Relaxed structures from a DFT study of the reaction O-Si(SiCl3)Cl(OH)* + H2O → O-Si(SiCl3)(OH)2* + HCl (co-reactant's ligand exchange; following O-H* + Si2Cl6 → O-Si(SiCl3)Cl2* + HCl and then O-Si(SiCl3)Cl2* + H2O → O-Si(SiCl3)Cl(OH)* + HCl; the grafted Si is bonded to one O of the surface; SiCl3 = trichlorosilyl) on α-cristobalite SiO2(101) with 4.9 single silanols per nm²

They can include metastable forms, forms that only their symmetry keeps from distorting, and reference structures, such as a clean host or a free molecule. Many lattices were held, and may come from another functional. Learned potentials proposed many of the starting structures, and made any amorphous part.

A slab (4 Cl, 18 H, 66 O and 34 Si atoms), relaxed in r2SCAN+rVV10 with the first 40 atoms held:
122
Lattice="12.8567 0 0 -2.0524 12.6918 0 0 0 25" pbc="T T F"
H 7.08 2.814 6
H 3.353 5.987 6
H -0.375 9.16 6
H 8.755 12.333 6
H 1.73 0.184 6.474
H 10.859 3.357 6.474
H 7.132 6.53 6.474
H 3.405 9.703 6.474
O 5.86 1.102 7.332
O 2.133 4.275 7.332
O 11.262 7.448 7.332
O 7.535 10.621 7.332
Si 6.589 2.542 7.355
Si 2.862 5.715 7.355
Si -0.866 8.888 7.355
Si 8.264 12.061 7.355
Si 2.254 0.294 7.843
O 9.266 0.518 7.774
Si 11.383 3.467 7.843
O 5.539 3.691 7.774
Si 7.656 6.64 7.843
O 1.812 6.864 7.774
Si 3.929 9.813 7.843
O 10.942 10.037 7.774
O 0 2.816 7.898
O 9.129 5.989 7.898
O 5.402 9.162 7.898
O 1.675 12.335 7.898
Si 5.232 0.017 8.345
O 2.383 1.84 8.29
Si 1.505 3.19 8.345
O 11.512 5.013 8.29
Si 10.634 6.363 8.345
O 7.785 8.186 8.29
Si 6.907 9.536 8.345
O 4.058 11.358 8.29
O 7.806 2.577 8.414
O 4.078 5.75 8.414
O 0.351 8.923 8.414
O 9.48 12.096 8.414
Si 9.11 1.723 8.846
O 10.41 2.679 8.864
Si 5.379 4.892 8.855
O 6.68 5.849 8.865
Si 1.648 8.065 8.855
O 2.954 9.019 8.868
Si 10.775 11.238 8.85
O -0.772 12.187 8.868
O 5.265 0.619 9.844
O 1.54 3.815 9.833
O 10.672 7.021 9.814
O 6.917 10.153 9.837
O 8.938 1.151 10.341
O 10.517 10.678 10.342
O 5.199 4.316 10.356
O 1.434 7.5 10.354
O 0.125 2.103 11.238
O 9.199 5.346 11.187
Si 9.994 6.756 11.247
Si 4.609 0.377 11.296
Si 0.885 3.534 11.276
O 5.468 8.529 11.319
Si 6.274 9.934 11.299
O 1.745 11.666 11.293
O 3.598 1.598 11.612
O -0.151 4.722 11.621
O 8.976 7.958 11.591
O 5.284 11.167 11.627
Si 9.436 1.39 11.863
Si 5.692 4.528 11.887
Si 1.916 7.665 11.893
Si 11.048 10.826 11.862
O -0.342 10.168 11.965
O 10.889 0.733 12.111
O 7.167 3.918 12.124
O 3.392 7.046 12.082
O 9.58 2.957 12.224
Si 8.713 4.314 12.346
O 5.789 6.092 12.27
O 2.024 9.221 12.33
O -1.646 12.38 12.298
O 5.753 0.38 12.44
Si 12.438 1.077 12.378
O 2.04 3.538 12.412
O 11.156 6.742 12.372
Si 4.919 7.449 12.4
O 7.446 9.943 12.413
Si 1.166 10.586 12.357
Si -0.395 5.865 12.747
O 8.352 0.666 12.805
Si 3.393 2.723 12.762
O 4.653 3.731 12.842
O 0.883 6.85 12.835
Si 8.753 9.056 12.765
O 10.03 10.05 12.846
Si 5.088 12.301 12.765
O -0.223 1.77 13.843
O 8.942 5.023 13.797
O 4.996 8.058 13.905
O 1.29 11.169 13.872
H 9.843 4.973 14.149
H 1.092 12.095 14.057
H 0.654 1.694 14.24
O 3.12 1.971 14.184
O -0.774 5.158 14.165
O 8.438 8.314 14.173
O 4.977 11.586 14.204
H -0.406 4.283 14.336
H 8.7 7.389 14.261
H 5.862 8.255 14.286
H 3.817 1.994 14.857
H 3.686 9.209 15.045
H 2.522 10.212 15.075
O 3.225 9.835 15.624
O 8.685 0.058 15.841
Si 5.389 11.687 15.762
Cl 5.8 2.011 16.062
Cl 6.097 9.938 16.547
H 7.332 12.589 16.479
Si 5.804 0.137 16.967
Cl 1.797 12.251 16.996
Cl 6.431 0.379 18.893

A slab (4 Cl, 18 H, 66 O and 34 Si atoms), relaxed in r2SCAN+rVV10 with the first 40 atoms held:
122
Lattice="12.8567 0 0 -2.0524 12.6918 0 0 0 25" pbc="T T F"
H 7.08 2.814 6
H 3.353 5.987 6
H -0.375 9.16 6
H 8.755 12.333 6
H 1.73 0.184 6.474
H 10.859 3.357 6.474
H 7.132 6.53 6.474
H 3.405 9.703 6.474
O 5.86 1.102 7.332
O 2.133 4.275 7.332
O 11.262 7.448 7.332
O 7.535 10.621 7.332
Si 6.589 2.542 7.355
Si 2.862 5.715 7.355
Si -0.866 8.888 7.355
Si 8.264 12.061 7.355
Si 2.254 0.294 7.843
O 9.266 0.518 7.774
Si 11.383 3.467 7.843
O 5.539 3.691 7.774
Si 7.656 6.64 7.843
O 1.812 6.864 7.774
Si 3.929 9.813 7.843
O 10.942 10.037 7.774
O 0 2.816 7.898
O 9.129 5.989 7.898
O 5.402 9.162 7.898
O 1.675 12.335 7.898
Si 5.232 0.017 8.345
O 2.383 1.84 8.29
Si 1.505 3.19 8.345
O 11.512 5.013 8.29
Si 10.634 6.363 8.345
O 7.785 8.186 8.29
Si 6.907 9.536 8.345
O 4.058 11.358 8.29
O 7.806 2.577 8.414
O 4.078 5.75 8.414
O 0.351 8.923 8.414
O 9.48 12.096 8.414
Si 9.109 1.723 8.848
Si 1.643 8.063 8.848
Si 10.78 11.24 8.847
O 10.41 2.678 8.865
Si 5.377 4.892 8.861
O 6.679 5.85 8.865
O 2.956 9.01 8.871
O -0.771 12.191 8.867
O 5.294 0.631 9.838
O 1.56 3.842 9.816
O 10.654 7.018 9.82
O 6.9 10.129 9.85
O 8.947 1.144 10.347
O 1.366 7.471 10.322
O 10.557 10.674 10.342
O 5.203 4.331 10.37
O 0.198 2.078 11.181
O 9.233 5.313 11.207
Si 4.667 0.343 11.296
Si 0.921 3.526 11.258
Si 10.023 6.723 11.27
Si 6.323 9.901 11.338
O 1.874 11.601 11.26
O 5.57 8.476 11.439
O 3.616 1.522 11.634
O -0.149 4.679 11.62
O 8.992 7.9 11.68
O 5.301 11.095 11.712
Si 1.928 7.601 11.831
Si -1.707 10.831 11.841
Si 9.484 1.366 11.859
Si 5.686 4.492 11.912
O 3.405 6.952 11.877
O -0.24 10.188 11.932
O 10.954 0.747 12.081
O 7.176 3.901 12.119
O 9.582 2.927 12.25
Si 12.507 1.084 12.347
O 2.091 9.145 12.277
O -1.593 12.379 12.289
O 5.831 0.392 12.427
O 2.088 3.553 12.376
Si 8.72 4.287 12.36
O 5.764 6.04 12.372
O 11.202 6.717 12.374
Si 4.864 7.384 12.412
O 7.552 9.986 12.395
Si 1.283 10.548 12.351
Si -0.36 5.823 12.75
O 8.453 0.58 12.82
Si 3.386 2.665 12.76
O 4.67 3.644 12.844
O 0.935 6.79 12.82
Si 8.845 9.086 12.765
O 10.157 10.014 12.823
Si 5.128 12.283 12.795
O -0.13 1.828 13.783
O 8.941 4.988 13.817
O 1.435 11.213 13.813
O 4.659 7.961 13.913
H 0.767 1.767 14.147
O 3.008 1.956 14.177
H 9.85 4.957 14.154
O -0.737 5.115 14.167
H 3.38 1.08 14.344
H -0.416 4.214 14.303
O 8.537 8.472 14.253
O 5.003 11.665 14.289
H 8.664 7.523 14.38
H 5.343 8.47 14.392
H 1.799 10.574 14.483
H 3.099 8.764 14.765
H 7.204 9.324 15.092
O 2.446 9.251 15.299
Cl 9.275 11.807 15.265
O 6.298 9.587 15.368
Si 5.818 11.132 15.579
Cl 9.367 1.769 15.781
H 2.91 9.478 16.114
Si 7.61 12.495 16.22
Cl 4.486 11.117 17.138
Cl 7.9 12.311 18.227

A slab (4 Cl, 18 H, 66 O and 34 Si atoms), relaxed in r2SCAN+rVV10 with the first 40 atoms held:
122
Lattice="12.8567 0 0 -2.0524 12.6918 0 0 0 25" pbc="T T F"
H 7.08 2.814 6
H 3.353 5.987 6
H -0.375 9.16 6
H 8.755 12.333 6
H 1.73 0.184 6.474
H 10.859 3.357 6.474
H 7.132 6.53 6.474
H 3.405 9.703 6.474
O 5.86 1.102 7.332
O 2.133 4.275 7.332
O 11.262 7.448 7.332
O 7.535 10.621 7.332
Si 6.589 2.542 7.355
Si 2.862 5.715 7.355
Si -0.866 8.888 7.355
Si 8.264 12.061 7.355
Si 2.254 0.294 7.843
O 9.266 0.518 7.774
Si 11.383 3.467 7.843
O 5.539 3.691 7.774
Si 7.656 6.64 7.843
O 1.812 6.864 7.774
Si 3.929 9.813 7.843
O 10.942 10.037 7.774
O 0 2.816 7.898
O 9.129 5.989 7.898
O 5.402 9.162 7.898
O 1.675 12.335 7.898
Si 5.232 0.017 8.345
O 2.383 1.84 8.29
Si 1.505 3.19 8.345
O 11.512 5.013 8.29
Si 10.634 6.363 8.345
O 7.785 8.186 8.29
Si 6.907 9.536 8.345
O 4.058 11.358 8.29
O 7.806 2.577 8.414
O 4.078 5.75 8.414
O 0.351 8.923 8.414
O 9.48 12.096 8.414
Si 9.109 1.723 8.85
Si 1.642 8.061 8.844
Si 10.78 11.24 8.848
O 10.41 2.679 8.864
Si 5.378 4.893 8.86
O 6.68 5.85 8.865
O 2.954 9.01 8.872
O -0.771 12.192 8.866
O 5.282 0.63 9.84
O 1.562 3.849 9.814
O 10.659 7.023 9.819
O 6.904 10.128 9.848
O 1.364 7.439 10.306
O 10.568 10.675 10.345
O 8.95 1.154 10.353
O 5.203 4.336 10.37
O 0.196 2.107 11.194
O 9.237 5.334 11.217
Si 4.666 0.383 11.31
Si 0.925 3.551 11.259
Si 10.027 6.744 11.271
Si 6.319 9.926 11.336
O 1.842 11.659 11.319
O 5.543 8.516 11.455
O 3.637 1.583 11.641
O -0.132 4.719 11.616
O 9.001 7.926 11.674
O 5.313 11.142 11.679
Si 1.941 7.611 11.802
Si -1.704 10.843 11.846
Si 9.488 1.382 11.865
Si 5.696 4.521 11.907
O 3.408 6.944 11.872
O -0.24 10.189 11.956
O 10.96 0.764 12.082
O 7.18 3.916 12.113
O 2.116 9.166 12.181
O 9.589 2.945 12.251
O 5.788 6.074 12.346
O -1.584 12.396 12.278
O 5.841 0.429 12.428
Si 12.512 1.099 12.352
O 2.089 3.593 12.379
Si 8.722 4.302 12.363
O 11.207 6.741 12.377
Si 4.861 7.399 12.416
O 7.548 10.003 12.393
Si 1.289 10.547 12.361
Si -0.348 5.857 12.747
O 8.458 0.604 12.832
Si 3.395 2.72 12.768
O 0.939 6.845 12.832
Si 8.843 9.108 12.765
O 10.15 10.042 12.831
Si 5.134 12.305 12.789
O 4.676 3.701 12.859
O -0.122 1.833 13.791
O 8.928 5.003 13.822
O 4.638 7.939 13.925
O 1.463 11.109 13.862
H 0.772 1.762 14.161
O 3.005 2.03 14.191
H 9.825 4.953 14.185
O -0.692 5.159 14.177
O 8.54 8.483 14.249
H -0.374 4.257 14.312
O 4.992 11.651 14.259
H 8.633 7.528 14.36
H 5.307 8.458 14.422
H 3.48 1.235 14.458
H 1.719 10.402 14.504
H 3.014 8.539 14.81
H 1.557 8.167 15.092
H 7.173 9.332 15.075
O 2.201 8.87 15.232
O 6.259 9.559 15.348
Cl 9.164 11.855 15.267
Si 5.729 11.087 15.585
Cl 9.203 1.744 15.901
Si 7.491 12.46 16.274
Cl 4.321 11.004 17.042
Cl 7.821 12.219 18.267

A slab (4 Cl, 18 H, 66 O and 34 Si atoms), relaxed in r2SCAN+rVV10 with the first 40 atoms held:
122
Lattice="12.8567 0 0 -2.0524 12.6918 0 0 0 25" pbc="T T F"
H 7.08 2.814 6
H 3.353 5.987 6
H -0.375 9.16 6
H 8.755 12.333 6
H 1.73 0.184 6.474
H 10.859 3.357 6.474
H 7.132 6.53 6.474
H 3.405 9.703 6.474
O 5.86 1.102 7.332
O 2.133 4.275 7.332
O 11.262 7.448 7.332
O 7.535 10.621 7.332
Si 6.589 2.542 7.355
Si 2.862 5.715 7.355
Si -0.866 8.888 7.355
Si 8.264 12.061 7.355
Si 2.254 0.294 7.843
O 9.266 0.518 7.774
Si 11.383 3.467 7.843
O 5.539 3.691 7.774
Si 7.656 6.64 7.843
O 1.812 6.864 7.774
Si 3.929 9.813 7.843
O 10.942 10.037 7.774
O 0 2.816 7.898
O 9.129 5.989 7.898
O 5.402 9.162 7.898
O 1.675 12.335 7.898
Si 5.232 0.017 8.345
O 2.383 1.84 8.29
Si 1.505 3.19 8.345
O 11.512 5.013 8.29
Si 10.634 6.363 8.345
O 7.785 8.186 8.29
Si 6.907 9.536 8.345
O 4.058 11.358 8.29
O 7.806 2.577 8.414
O 4.078 5.75 8.414
O 0.351 8.923 8.414
O 9.48 12.096 8.414
Si 1.643 8.061 8.845
Si 10.78 11.24 8.845
Si 9.112 1.723 8.851
O 10.41 2.68 8.865
Si 5.377 4.891 8.861
O 6.679 5.851 8.864
O 2.952 9.016 8.872
O -0.769 12.189 8.868
O 1.554 3.882 9.791
O 10.666 7.026 9.817
O 6.907 10.14 9.845
O 5.239 0.609 9.855
O 1.373 7.451 10.313
O 10.564 10.671 10.34
O 8.973 1.151 10.357
O 5.216 4.31 10.362
O 0.28 2.086 11.179
Si 0.942 3.563 11.24
O 9.257 5.326 11.211
Si 10.045 6.736 11.271
Si 6.338 9.922 11.338
Si 4.688 0.41 11.361
O 5.561 8.517 11.442
O 1.904 11.661 11.468
O -0.167 4.68 11.606
O 3.654 1.588 11.733
O 9.017 7.915 11.679
O 5.337 11.135 11.711
O 3.447 6.926 11.831
Si 1.969 7.562 11.809
Si -1.692 10.833 11.833
Si 9.544 1.381 11.859
Si 5.726 4.511 11.893
O -0.228 10.162 11.918
O 11.023 0.78 12.067
O 7.207 3.892 12.096
O 9.623 2.942 12.25
O 2.116 9.115 12.244
Si 12.58 1.099 12.346
O 2.13 3.672 12.317
O 5.844 6.071 12.288
O -1.543 12.378 12.273
O 5.917 0.475 12.42
Si 8.744 4.292 12.356
O 11.229 6.738 12.372
Si 4.896 7.381 12.399
O 7.577 10.001 12.384
Si 1.285 10.486 12.375
Si -0.344 5.823 12.74
O 8.539 0.582 12.841
Si 3.392 2.785 12.812
O 0.969 6.771 12.81
Si 8.865 9.1 12.763
O 10.178 10.03 12.832
Si 5.187 12.324 12.793
O 4.71 3.723 12.871
O -0.041 1.83 13.78
O 8.947 4.992 13.816
O 4.676 7.874 13.909
O 1.362 10.987 13.935
H 0.879 1.847 14.106
O 2.909 2.221 14.24
H 9.85 4.953 14.168
O -0.72 5.13 14.164
H -0.363 4.248 14.33
O 8.566 8.486 14.253
O 5.006 11.713 14.288
H 8.625 7.528 14.358
H 5.298 8.432 14.409
H 1.247 10.297 14.597
H 3.489 1.593 14.755
H 2.076 12.322 14.907
H 7.206 9.319 15.027
O 6.297 9.574 15.3
Cl 9.22 11.88 15.258
O 4.287 0.407 15.474
H 5.239 0.435 15.615
Si 5.789 11.094 15.569
Cl 9.23 1.747 15.914
Si 7.548 12.465 16.269
Cl 4.396 10.992 17.055
Cl 7.874 12.211 18.262

A slab (4 Cl, 18 H, 66 O and 34 Si atoms), relaxed in r2SCAN+rVV10 with the first 40 atoms held:
122
Lattice="12.8567 0 0 -2.0524 12.6918 0 0 0 25" pbc="T T F"
H 7.08 2.814 6
H 3.353 5.987 6
H -0.375 9.16 6
H 8.755 12.333 6
H 1.73 0.184 6.474
H 10.859 3.357 6.474
H 7.132 6.53 6.474
H 3.405 9.703 6.474
O 5.86 1.102 7.332
O 2.133 4.275 7.332
O 11.262 7.448 7.332
O 7.535 10.621 7.332
Si 6.589 2.542 7.355
Si 2.862 5.715 7.355
Si -0.866 8.888 7.355
Si 8.264 12.061 7.355
Si 2.254 0.294 7.843
O 9.266 0.518 7.774
Si 11.383 3.467 7.843
O 5.539 3.691 7.774
Si 7.656 6.64 7.843
O 1.812 6.864 7.774
Si 3.929 9.813 7.843
O 10.942 10.037 7.774
O 0 2.816 7.898
O 9.129 5.989 7.898
O 5.402 9.162 7.898
O 1.675 12.335 7.898
Si 5.232 0.017 8.345
O 2.383 1.84 8.29
Si 1.505 3.19 8.345
O 11.512 5.013 8.29
Si 10.634 6.363 8.345
O 7.785 8.186 8.29
Si 6.907 9.536 8.345
O 4.058 11.358 8.29
O 7.806 2.577 8.414
O 4.078 5.75 8.414
O 0.351 8.923 8.414
O 9.48 12.096 8.414
Si 1.647 8.065 8.845
Si 10.782 11.242 8.848
Si 9.108 1.721 8.852
O 10.408 2.679 8.865
Si 5.372 4.89 8.854
O 6.681 5.842 8.868
O 2.957 9.015 8.871
O -0.77 12.193 8.866
O 5.293 0.646 9.832
O 1.555 3.865 9.809
O 10.635 6.971 9.845
O 6.937 10.128 9.847
O 8.954 1.136 10.349
O 5.127 4.301 10.335
O 1.391 7.493 10.331
O 10.594 10.677 10.35
O 0.2 2.111 11.172
Si 4.689 0.348 11.294
Si 0.943 3.545 11.258
Si 10.071 6.75 11.339
Si 6.367 9.887 11.336
O 1.909 11.597 11.255
O 9.283 5.349 11.433
O 5.664 8.444 11.441
O 3.623 1.501 11.666
O -0.115 4.696 11.669
O 9.084 7.965 11.739
O 5.314 11.069 11.668
Si 5.707 4.434 11.843
O 3.494 6.958 11.803
Si 2.028 7.617 11.813
Si -1.665 10.869 11.843
Si 9.497 1.347 11.863
O 7.18 3.777 11.882
O -0.202 10.208 11.965
O 10.979 0.737 12.062
Si 12.522 1.104 12.331
O 9.582 2.899 12.276
O 5.841 5.977 12.294
O 2.163 9.161 12.279
Si 1.331 10.541 12.34
O -1.533 12.425 12.258
O 5.866 0.385 12.409
O 2.124 3.562 12.36
Si 8.645 4.217 12.409
O 11.308 6.787 12.39
Si 4.957 7.33 12.395
O 7.581 10.015 12.407
O 8.487 0.524 12.822
Si 3.411 2.673 12.765
O 4.716 3.619 12.835
Si -0.259 5.882 12.754
O 1.05 6.816 12.826
Si 8.891 9.159 12.812
Si 5.151 12.245 12.763
O 10.196 10.104 12.856
O -0.129 1.844 13.773
O 1.461 11.221 13.816
O 8.506 4.694 13.936
O 4.733 7.833 13.9
H 0.772 1.809 14.13
O 3.005 2.013 14.199
O -0.554 5.249 14.239
O 4.969 11.582 14.23
H -0.503 4.286 14.312
O 8.578 8.6 14.309
H 3.433 1.183 14.438
H 9.078 5.348 14.377
H 5.369 8.348 14.427
H 2.032 10.786 14.456
H 9.175 7.931 14.701
H 10.951 6.109 15.023
H 7.208 9.321 15.08
O 10.086 6.486 15.301
O 6.291 9.523 15.381
Cl 9.055 12.002 15.39
Si 5.675 11.014 15.57
Cl 8.903 1.742 15.956
H 10.009 6.306 16.244
Si 7.313 12.488 16.34
Cl 4.163 10.84 16.934
Cl 7.589 12.256 18.349

A slab (3 Cl, 17 H, 66 O and 34 Si atoms), relaxed in r2SCAN+rVV10 with the first 40 atoms held:
120
Lattice="12.8567 0 0 -2.0524 12.6918 0 0 0 25" pbc="T T F"
H 7.08 2.814 6
H 3.353 5.987 6
H -0.375 9.16 6
H 8.755 12.333 6
H 1.73 0.184 6.474
H 10.859 3.357 6.474
H 7.132 6.53 6.474
H 3.405 9.703 6.474
O 5.86 1.102 7.332
O 2.133 4.275 7.332
O 11.262 7.448 7.332
O 7.535 10.621 7.332
Si 6.589 2.542 7.355
Si 2.862 5.715 7.355
Si -0.866 8.888 7.355
Si 8.264 12.061 7.355
Si 2.254 0.294 7.843
O 9.266 0.518 7.774
Si 11.383 3.467 7.843
O 5.539 3.691 7.774
Si 7.656 6.64 7.843
O 1.812 6.864 7.774
Si 3.929 9.813 7.843
O 10.942 10.037 7.774
O 0 2.816 7.898
O 9.129 5.989 7.898
O 5.402 9.162 7.898
O 1.675 12.335 7.898
Si 5.232 0.017 8.345
O 2.383 1.84 8.29
Si 1.505 3.19 8.345
O 11.512 5.013 8.29
Si 10.634 6.363 8.345
O 7.785 8.186 8.29
Si 6.907 9.536 8.345
O 4.058 11.358 8.29
O 7.806 2.577 8.414
O 4.078 5.75 8.414
O 0.351 8.923 8.414
O 9.48 12.096 8.414
Si 9.11 1.722 8.847
Si 1.644 8.065 8.848
O 10.409 2.68 8.863
Si 5.378 4.891 8.856
O 6.677 5.852 8.866
O 2.957 9.011 8.871
Si 10.78 11.238 8.85
O -0.772 12.191 8.866
O 5.273 0.631 9.839
O 1.558 3.846 9.815
O 10.654 7.026 9.818
O 6.902 10.13 9.849
O 8.958 1.139 10.343
O 1.374 7.492 10.332
O 10.57 10.666 10.345
O 5.206 4.3 10.351
O 0.177 2.112 11.2
O 9.211 5.361 11.217
Si 4.653 0.362 11.304
Si 0.916 3.551 11.259
Si 10.018 6.762 11.273
Si 6.319 9.936 11.339
O 1.861 11.616 11.295
O 5.541 8.523 11.456
O 3.606 1.545 11.648
O -0.141 4.717 11.612
O 9.011 7.957 11.679
O 5.318 11.157 11.682
Si 1.938 7.62 11.839
Si 9.492 1.389 11.852
Si 5.708 4.481 11.883
O 3.412 6.964 11.885
Si -1.715 10.846 11.851
O -0.249 10.192 11.975
O 10.952 0.747 12.095
O 7.191 3.883 12.101
O 9.621 2.959 12.198
Si 8.73 4.298 12.348
O 5.805 6.045 12.281
O 2.101 9.161 12.307
O -1.576 12.403 12.255
O 5.826 0.427 12.422
Si 12.505 1.093 12.352
O 2.085 3.581 12.376
O 11.202 6.744 12.375
Si 4.889 7.368 12.388
O 7.536 10.015 12.403
Si 1.274 10.555 12.378
Si -0.359 5.852 12.748
O 8.436 0.657 12.824
Si 3.388 2.702 12.763
O 4.679 3.673 12.835
O 0.938 6.818 12.83
Si 8.83 9.122 12.789
O 10.129 10.077 12.849
Si 5.138 12.332 12.782
O -0.132 1.796 13.807
O 8.94 4.963 13.819
O 4.723 7.852 13.929
O 1.4 11.209 13.853
H 0.77 1.744 14.16
O 3.004 2.034 14.197
H 9.843 4.925 14.167
O -0.73 5.144 14.167
H -0.374 4.261 14.324
O 8.496 8.513 14.261
O 5.03 11.704 14.26
H 3.486 1.246 14.476
H 8.761 7.607 14.453
H 5.466 8.197 14.455
H 1.98 10.738 14.483
H 3.51 9.013 14.803
O 3.379 9.848 15.295
H 6.886 9.779 15.4
Si 4.763 10.696 15.49
O 5.965 9.589 15.615
Cl 4.952 0.646 16.919
Si 4.481 12.093 17.321
Cl 8.206 0.545 17.557
Cl 4.104 11.105 19.058

A slab (3 Cl, 17 H, 66 O and 34 Si atoms), relaxed in r2SCAN+rVV10 with the first 40 atoms held:
120
Lattice="12.8567 0 0 -2.0524 12.6918 0 0 0 25" pbc="T T F"
H 7.08 2.814 6
H 3.353 5.987 6
H -0.375 9.16 6
H 8.755 12.333 6
H 1.73 0.184 6.474
H 10.859 3.357 6.474
H 7.132 6.53 6.474
H 3.405 9.703 6.474
O 5.86 1.102 7.332
O 2.133 4.275 7.332
O 11.262 7.448 7.332
O 7.535 10.621 7.332
Si 6.589 2.542 7.355
Si 2.862 5.715 7.355
Si -0.866 8.888 7.355
Si 8.264 12.061 7.355
Si 2.254 0.294 7.843
O 9.266 0.518 7.774
Si 11.383 3.467 7.843
O 5.539 3.691 7.774
Si 7.656 6.64 7.843
O 1.812 6.864 7.774
Si 3.929 9.813 7.843
O 10.942 10.037 7.774
O 0 2.816 7.898
O 9.129 5.989 7.898
O 5.402 9.162 7.898
O 1.675 12.335 7.898
Si 5.232 0.017 8.345
O 2.383 1.84 8.29
Si 1.505 3.19 8.345
O 11.512 5.013 8.29
Si 10.634 6.363 8.345
O 7.785 8.186 8.29
Si 6.907 9.536 8.345
O 4.058 11.358 8.29
O 7.806 2.577 8.414
O 4.078 5.75 8.414
O 0.351 8.923 8.414
O 9.48 12.096 8.414
Si 9.109 1.722 8.848
Si 1.647 8.064 8.849
O 10.411 2.677 8.864
Si 5.379 4.892 8.853
O 6.679 5.85 8.865
O 2.953 9.018 8.87
Si 10.779 11.239 8.851
O -0.77 12.19 8.868
O 5.253 0.619 9.844
O 1.558 3.832 9.823
O 10.658 7.029 9.814
O 6.911 10.151 9.839
O 8.938 1.152 10.347
O 5.202 4.301 10.346
O 1.406 7.479 10.334
O 10.563 10.679 10.35
O 0.168 2.1 11.21
O 9.226 5.346 11.202
Si 4.639 0.397 11.315
Si 0.907 3.541 11.265
Si 10.012 6.76 11.264
O 5.468 8.544 11.347
Si 6.291 9.936 11.315
O 1.799 11.671 11.369
O 3.614 1.603 11.64
O -0.145 4.712 11.612
O 8.993 7.947 11.655
O 5.307 11.175 11.656
Si 9.468 1.389 11.859
Si 5.719 4.527 11.867
Si 1.94 7.617 11.853
Si 11.091 10.841 11.871
O 3.414 6.984 11.978
O -0.295 10.188 12.013
O 10.929 0.738 12.077
O 7.187 3.898 12.093
O 9.607 2.955 12.225
O 5.835 6.092 12.226
Si 8.727 4.305 12.346
O 2.075 9.174 12.287
O -1.602 12.397 12.299
O 5.816 0.447 12.421
Si 12.473 1.089 12.356
O 2.06 3.56 12.401
O 11.195 6.745 12.367
Si 4.923 7.418 12.386
O 7.483 9.958 12.405
Si 1.232 10.543 12.382
Si -0.372 5.851 12.745
O 8.418 0.653 12.833
Si 3.412 2.752 12.767
O 4.679 3.749 12.84
O 0.922 6.822 12.829
Si 8.787 9.083 12.797
O 10.065 10.076 12.85
Si 5.119 12.327 12.779
O -0.199 1.81 13.81
O 8.913 5 13.807
O 5.059 7.922 13.909
O 1.438 11.019 13.936
H 0.671 1.732 14.221
O 3.118 2.047 14.208
H 9.813 4.998 14.167
O -0.742 5.14 14.162
O 4.957 11.684 14.235
H 1.181 11.906 14.21
H -0.425 4.238 14.296
H 8.506 7.459 14.309
O 8.538 8.421 14.256
H 4.343 8.416 14.355
H 3.828 1.971 14.855
H 2.747 10.101 14.903
O 3.551 9.711 15.3
H 6.557 9.332 15.361
Si 4.794 10.755 15.549
O 6.127 9.958 15.96
Cl 4.409 0.299 16.733
Cl 7.553 1.208 17.189
Si 4.255 12.286 17.215
Cl 4.151 11.544 19.102

A slab (3 Cl, 17 H, 66 O and 34 Si atoms), relaxed in r2SCAN+rVV10 with the first 40 atoms held:
120
Lattice="12.8567 0 0 -2.0524 12.6918 0 0 0 25" pbc="T T F"
H 7.08 2.814 6
H 3.353 5.987 6
H -0.375 9.16 6
H 8.755 12.333 6
H 1.73 0.184 6.474
H 10.859 3.357 6.474
H 7.132 6.53 6.474
H 3.405 9.703 6.474
O 5.86 1.102 7.332
O 2.133 4.275 7.332
O 11.262 7.448 7.332
O 7.535 10.621 7.332
Si 6.589 2.542 7.355
Si 2.862 5.715 7.355
Si -0.866 8.888 7.355
Si 8.264 12.061 7.355
Si 2.254 0.294 7.843
O 9.266 0.518 7.774
Si 11.383 3.467 7.843
O 5.539 3.691 7.774
Si 7.656 6.64 7.843
O 1.812 6.864 7.774
Si 3.929 9.813 7.843
O 10.942 10.037 7.774
O 0 2.816 7.898
O 9.129 5.989 7.898
O 5.402 9.162 7.898
O 1.675 12.335 7.898
Si 5.232 0.017 8.345
O 2.383 1.84 8.29
Si 1.505 3.19 8.345
O 11.512 5.013 8.29
Si 10.634 6.363 8.345
O 7.785 8.186 8.29
Si 6.907 9.536 8.345
O 4.058 11.358 8.29
O 7.806 2.577 8.414
O 4.078 5.75 8.414
O 0.351 8.923 8.414
O 9.48 12.096 8.414
Si 9.109 1.722 8.85
Si 10.781 11.24 8.848
O 10.41 2.677 8.865
Si 5.378 4.891 8.859
O 6.679 5.85 8.865
Si 1.644 8.064 8.85
O 2.956 9.012 8.871
O -0.771 12.192 8.867
O 5.277 0.636 9.837
O 1.557 3.847 9.814
O 10.652 7.02 9.82
O 6.913 10.125 9.848
O 1.367 7.492 10.333
O 10.574 10.677 10.348
O 8.944 1.151 10.352
O 5.202 4.311 10.358
O 0.177 2.102 11.187
O 9.229 5.331 11.223
Si 4.655 0.358 11.297
Si 0.91 3.545 11.254
Si 10.021 6.741 11.274
Si 6.316 9.913 11.331
O 1.867 11.608 11.277
O 5.55 8.5 11.445
O 3.602 1.532 11.645
O -0.151 4.707 11.61
O 8.999 7.928 11.677
O 5.307 11.133 11.654
Si 1.942 7.608 11.84
Si 9.474 1.373 11.867
Si 5.691 4.495 11.896
O 3.412 6.955 11.865
Si -1.718 10.853 11.855
O -0.249 10.211 11.988
O 10.944 0.752 12.088
O 7.176 3.894 12.111
O 9.582 2.935 12.255
O 5.783 6.048 12.319
O 2.093 9.155 12.301
O -1.594 12.405 12.287
O 5.825 0.408 12.419
Si 12.494 1.103 12.351
O 2.078 3.573 12.372
Si 8.714 4.293 12.365
O 11.203 6.74 12.376
Si 4.872 7.384 12.419
O 7.535 10 12.399
Si 1.284 10.549 12.359
Si -0.36 5.843 12.747
O 8.44 0.591 12.831
Si 3.379 2.692 12.757
O 4.668 3.662 12.836
O 0.937 6.807 12.828
Si 8.834 9.108 12.769
O 10.134 10.055 12.837
Si 5.122 12.287 12.771
O -0.143 1.842 13.79
O 8.921 4.99 13.826
O 1.421 11.236 13.831
O 4.673 7.892 13.926
H 0.756 1.789 14.15
O 2.994 2.007 14.185
H 9.827 4.96 14.171
O -0.732 5.128 14.163
O 4.951 11.608 14.226
H -0.414 4.225 14.29
O 8.543 8.483 14.254
H 3.413 1.165 14.396
H 8.619 7.526 14.359
H 5.31 8.424 14.438
H 1.994 10.806 14.474
H 7.165 9.336 15.089
O 6.26 9.541 15.401
Cl 9.088 11.897 15.355
Si 5.644 11.045 15.575
Cl 9.068 1.741 15.961
Si 7.362 12.452 16.299
O 4.399 10.957 16.62
H 4.539 10.488 17.446
Cl 7.624 12.177 18.312
